Computed values

* gaseous phenol, C atom (bonded to H and 2 C; the highest in binding energy of 3 such; one of 2 alike), isolated molecule: HSE06 ΔSCF on r2SCAN+rVV10 geometries carbon 1s ionisation energy referred to the vacuum level and calibrated against one measured line 290.40 eV, C 1s binding energy shift relative to C bonded to 4 H in gas-phase CH4 -0.44 eV
* OH-terminated amorphous InGaZnO4 (6.9 OH nm⁻²), C atom (bonded to 3 H and C; one of 2 alike) of intact adsorbed AlMe2(OiPr), coverage 0.86 per nm²: HSE06 ΔSCF on r2SCAN+rVV10 geometries (remark: its lab check passed, but had no case like this; one small patch, and a learned potential made the glass; the surface is metastable, as it has a lower form; a bond of the surface opens) C 1s XPS binding energy referred to the vacuum level of the surface before adsorption and calibrated to a single measured peak 289.47 eV
* Ru(0001) with a quarter monolayer of atomic oxygen adsorbed at hcp hollows in a (2×2) arrangement, C atom (bonded to H and 2 C, and to Ru of the surface; C-C 1.42 to 1.51 Å, C-surface Ru 2.17 Å) of intact adsorbed thiophene, coverage 0.99 per nm²: r2SCAN ΔSCF on r2SCAN+rVV10 geometries (remark: its lab check passed, but had no case like this; partly dissociated, with a bond stretched by over 18%; a bond of the surface opens) C 1s binding energy (referenced to the Fermi level, calibrated to one measured line) 283.83 eV
* bare GaAs(110), C atom (in C2H5Zn; bonded to 3 H and C) of reacted ZnEt2 (split into C2H5Zn (on As) and C2H5 (on Ga)), coverage 0.74 per nm²: HSE06 ΔSCF on r2SCAN+rVV10 geometries (remark: its lab check passed, but had no case like this; other products may be lower) C 1s XPS binding energy referred to the vacuum level of the surface before adsorption and calibrated to a single measured peak 289.31 eV
* clean Ir(111) surface, C atom (in C4H10NSi; bonded to 3 H and C; one of 2 alike) of reacted SiH3(NEt2) (split into C4H10NSi (on Ir) and 3 × H (on Ir)), coverage 0.98 per nm²: RPBE ΔSCF on r2SCAN+rVV10 geometries (remark: its lab check passed, but had no case like this; other products may be lower; the hole is probably overscreened in this small cell; a charge-transfer final state, so the main line may lie higher) C 1s binding energy (referenced to the Fermi level, calibrated to one measured line) 284.70 eV
* clean W(110) surface, C atom (bonded to 3 H and O) of intact adsorbed SiMe3(OMe), coverage 0.88 per nm²: PBEsol ΔSCF on r2SCAN+rVV10 geometries (remark: its lab check passed, but had no case like this) C 1s binding energy (referenced to the Fermi level, calibrated to one measured line) 286.28 eV
* clean CoSi2(111) with the surface stacking sequence Si/Co/Si, C atom (in C2H5; bonded to 3 H and C; one of 2 alike) of reacted AlEt3 (split into C2H5Al (on Co and Si) and 2 × C2H5 (on Si)), coverage 0.91 per nm²: PBEsol ΔSCF on r2SCAN+rVV10 geometries (remark: its lab check passed, but had no case like this; other products may be lower) C 1s binding energy (referenced to the Fermi level, calibrated to one measured line) 284.20 eV
* clean (001)-oriented C54 TiSi2 surface, C atom (bonded to 3 H and Ga) of intact adsorbed GaMe3, coverage 0.64 per nm²: r2SCAN ΔSCF on r2SCAN+rVV10 geometries (remark: its lab check passed, but had no case like this; the thin slab distorts; the surface is metastable, as it has a lower form; at best metastable, as a reacted form is lower) C 1s binding energy (referenced to the Fermi level, calibrated to one measured line) 283.55 eV
* bare Rh(111), C atom (in C2H5Zn; bonded to 3 H and C) of the adsorbed product of the step ZnEt2 → ZnEt* + Et*, coverage 1.01 per nm²: RPBE ΔSCF on r2SCAN+rVV10 geometries (remark: its lab check passed, but had no case like this; the product may have lower forms) C 1s binding energy (referenced to the Fermi level, calibrated to one measured line) 284.05 eV
* clean (010) face of orthorhombic NiSi (Pnma, shortest axis b), C atom (bonded to H and 2 C; one of 2 alike) of intact adsorbed Pt(MeCp)Me3, coverage 0.89 per nm²: PBEsol ΔSCF on r2SCAN+rVV10 geometries (remark: its lab check passed, but had no case like this; the thin slab distorts; the surface is metastable, as it has a lower form; partly dissociated, with a bond stretched by over 18%; at best metastable, as a reacted form is lower) C 1s binding energy (referenced to the Fermi level, calibrated to one measured line) 284.00 eV
* Mo(110)-(2×1) with 0.5 ML of O in threefold hollow sites, C atom (bonded to 3 H and C) of intact adsorbed acetic acid, coverage 0.89 per nm²: PBEsol ΔSCF on r2SCAN+rVV10 geometries C 1s binding energy (referenced to the Fermi level, calibrated to one measured line) 285.76 eV
* bare Si(100) slab with p(2×2) dimer buckling, C atom (bonded to 2 H, C and S) of intact adsorbed BuSH, coverage 0.85 per nm²: PBEsol ΔSCF on r2SCAN+rVV10 geometries (remark: its lab check passed, but had no case like this; less sure, as electrons probably drifted into a level that the hole pulls down) C 1s XPS binding energy referred to the vacuum level of the surface before adsorption and calibrated to a single measured peak 290.49 eV
* aminated monoclinic HfO2(001), with 3.8 bridging NH2 and 3.8 bridging OH per nm², C atom (in C6H18HfN3; bonded to 3 H and N; one of 6 alike) of the adsorbed product of the step N-H* + Hf(NMe2)4 → N-Hf(NMe2)3* + HNMe2, coverage 0.95 per nm²: HSE06 ΔSCF on r2SCAN+rVV10 geometries (remark: its lab check passed, but had no case like this; the surface is metastable, as it has a lower form; the product may have lower forms) C 1s XPS binding energy referred to the vacuum level of the surface before adsorption and calibrated to a single measured peak 289.78 eV
* bare (100) face of MgO, C atom (in C5H7O2; bonded to O and 2 C; one of 2 alike) of reacted acetylacetone (enol) (split into C5H7O2 (on Mg) and H (on O)), coverage 0.71 per nm²: HSE06 ΔSCF on r2SCAN+rVV10 geometries (remark: other products may be lower; less sure, as electrons probably drifted into a level that the hole pulls down) C 1s XPS binding energy referred to the vacuum level of the surface before adsorption and calibrated to a single measured peak 291.31 eV
* OH-terminated 4H-SiC(0001) (one OH per surface Si atom), C atom (in C8H25HfN4; bonded to 3 H and N; one of 8 alike) of reacted Hf(NMe2)4 (turned into C8H25HfN4 (with H from the slab, on O)), coverage 1.02 per nm²: HSE06 ΔSCF on r2SCAN+rVV10 geometries (remark: its lab check passed, but had no case like this; an idealized termination; other products may be lower) C 1s XPS binding energy referred to the vacuum level of the surface before adsorption and calibrated to a single measured peak 290.55 eV, ΔBE(C 1s) vs. the substrate peak 2.70 eV
* bare TiN(100), C atom (bonded to 3 H and Si; one of 3 alike) of intact adsorbed SiMe3(NMe2), coverage 0.86 per nm²: r2SCAN ΔSCF on r2SCAN+rVV10 geometries (remark: its lab check passed, but had no case like this; the hole is probably overscreened in this small cell) C 1s binding energy (referenced to the Fermi level, calibrated to one measured line) 285.73 eV